r²SCAN run on Ir0.25Rh0.75Si [Pnma, #62], random-alloy phase finished: mixing energy = -6.2 meV/atom, interaction parameter = -0.066 eV per shared site, density = 9.25 g/cm³, volume above Vegard's law = -0.1 %
r²SCAN run on Zr3Ge0.75As0.25 [P42/n, #86], random-alloy phase finished: mixing energy = -2.2 meV/atom, interaction parameter = -0.046 eV per shared site, density = 6.85 g/cm³, volume above Vegard's law = 0.0 %